Crystal; Case; Theory; Remark; Mean reaction energy per molecule [eV]
TiN(111), with a full layer of O in the places of the next N, and H on one O in three; full inhibitor layer of 3-hexyne (bound by hexyne + H* → C6H11*), 1.62 nm² cell, 3.1 molecules per nm²; r2SCAN+rVV10; this method missed its lab check on layers' densities and losses; -1.46